## C15 Rh₂Y, lanthanum-on-yttrium substitution (La_Y), 12.5% La doping
DFT (PBEsol) results
lattice parameter along the a axis: 7.462 Å
avg. dopant–NN distance (16 neighbors): 3.151 Å
relative change in volume per atom: 0.832 %

## Cd₄CsP₃ [R3̄m]
r2SCAN meta-GGA results
lattice parameter along the a axis: 4.384 Å
length of lattice vector c: 37.95 Å
ρ_calc: 5.327 g/cm³
average distance from each atom to its closest neighbor: 2.734 Å
smallest interatomic separation: 2.574 Å

## Mo₄S₂SeTe₅ [Pm]
rev-vdW-DF2 results
lattice parameter along the a axis: 5.898 Å
cell length b: 3.411 Å
length of lattice vector c: 13.64 Å

## ε-SnCu₃ [Pmmn], silver-on-copper substitution (Ag_Cu) (site 1 of 2), 8.33% Ag doping
DFT (PBEsol) results
lattice parameter along the a axis: 4.294 Å
cell length b: 5.545 Å
length of lattice vector c: 4.784 Å
avg. dopant–NN distance (12 neighbors): 2.773 Å
relative change in volume per atom: 2.790 %

## TiHf₂N₃ [I4/mmm]
DFT (PBE) results
lattice parameter along the a axis: 3.152 Å
length of lattice vector c: 13.42 Å
ρ_calc: 11.13 g/cm³
average distance from each atom to its closest neighbor: 2.187 Å
mean interatomic distance between titanium and its 6 nearest neighbouring atoms: 2.234 Å

## Cu₃SbSe₄ [I4̄2m]
DFT (PBE) results
lattice parameter along the a axis: 5.727 Å
length of lattice vector c: 11.42 Å
expt.: a = 5.631, c = 11.23 Å (permingeatite, natural mineral, minor As on Sb site)

## PtSn4 [Ccce], Pd substituting for Pt, 25% Pd
DFT (PBE) results
remark: doubtful: differences from other cells or methods may come from unequal k-meshes, smearings or other settings
lattice parameter along the a axis: 6.549 Å
cell length b: 11.63 Å
length of lattice vector c: 6.519 Å
relative change in volume per atom: 0.326 %

## Ti₃TaSi₃Ge [Pmm2], zirconium-on-titanium substitution (Zr_Ti) (site 2 of 3), -1.2% biaxial strain in the (001) plane (indexed on the ordered cell), 16.7% Zr doping
DFT (PBEsol) results
lattice parameter along the a axis: 3.533 Å
cell length b: 4.367 Å
length of lattice vector c: 7.714 Å
avg. dopant–NN distance (12 neighbors): 2.827 Å
relative change in volume per atom: 1.405 %